First-principles data

Q: What does DFT-PBEsol give for P substituting for Si (site 1 of 3) in 6H-SiC [P63mc] (1 in 24)?
A: The ΔE_sub is 1.6 eV.

Task: estimate the DFT (LDA) result for a (0 1 0) slab of ZrP2 (zirconium diphosphide) [Pnma] (t_film = 3.5 Å) (remark: doubtful).
Answer: average DOS within approximately ±0.2 eV of the Fermi level 0.308 states/eV per atom

Task: estimate the DFT-PBE result for the Ca3SSe2(11-20) surface [P-6m2] (t_film = 8.2 Å).
Answer: electron affinity 2.5 eV

Q: What does r²SCAN+rVV10 give for neutral H(i) in Sc2InAlO6 (scandium indium aluminum oxide) [R3] (pure-element reservoirs, 40-atom supercell) (remark: doubtful: it includes the strain energy of another functional's geometry)?
A: The formation energy is 2.6 eV.

Q: What does PBE+D3(BJ) give for a 2D sheet of MoVS3Te [Pm] (thickness 1 layer)?
A: The average nearest-neighbor distance is 2.417 angstrom, the vertical height h between the lowest and highest atoms is 3.421 angstrom, the cell length a is 3.243 angstrom and the b is 5.594 angstrom.

Q: What does DFT (r2SCAN) give for a sheet of LaOBiSe2 (remark: doubtful: it includes the strain energy of another functional's geometry)?
A: The formation energy from the elements is -1.9 eV/atom.

Q: What does DFT (LDA) give for the tetragonal zirconia(1 0 0) surface (t_film = 5.3 Å)?
A: The VBM depth below vacuum is 4.9 eV.

Q: What does DFT (r2SCAN) give for a (0 1 0) slab of Ta-Nb-Al compound TaNbAl6 [C2/m] (t_film = 9.6 Å) (remark: doubtful: it includes the strain energy of another functional's geometry)?
A: The γ_surf is 2.2 J m-2.

Q: What does r²SCAN+rVV10 give for a 2D sheet of GeBiSbSe4 [R3m] (thickness 1 layer) (remark: doubtful: it includes the strain energy of another functional's geometry)?
A: The formation energy from the elements is -0.2 eV/atom.

Q: What does PBE+rVV10L give for a 2D sheet of NbSSe [P63mc] (thickness 1 layer) (remark: doubtful)?
A: The work function is 5.6 eV.

Task: estimate the DFT-PBEsol result for Mg5Ge (magnesium germanide) [R32].
Answer: average DOS within approximately ±0.2 eV of the Fermi level 0.412 states/eV per atom

Task: estimate the DFT (LDA) result for Ti2CN [R-3m].
Answer: mean atomic volume 9 Å³ per atom

Q: What does DFT (r2SCAN) give for the (10-10) surface of In5GaN6 [P31m] (15.6 Å film)?
A: The VBM depth below vacuum is 5.3 eV.

Task: estimate the DFT-PBEsol result for Si2GeC [P-4m2].
Answer: mean atomic volume 15 Å³ per atom

Q: What does LAK give for Pa3Sb4 [I-43d] (remark: doubtful: it includes the strain energy of another functional's geometry)?
A: The formation energy from the elements is -0.6 eV/atom.

Q: What does DFT (r2SCAN) give for NbW3Se8 [Pm]?
A: The average DOS within approximately ±0.4 eV of the Fermi level is 0.340 states/eV per atom.